DFT results

## polar o-phase (Pca21) ZrO2 (100) film with 6 layers of metal ions and vacuum on both sides, polar axis ∥ c, uncapped, 1×2 cell, Zr-site Nd doping in the first subsurface cation plane, 2 Nd and 1 O vacancy per 51 Å²
LDA on r²SCAN+rVV10 geometries results
remark: not checked against measurements
solution energy (taking up hexagonal Nd2O3 and giving off monoclinic ZrO2): 0.464 eV per Nd
change on doping in the vacuum-level step (face near the dopants minus far face): -0.62 eV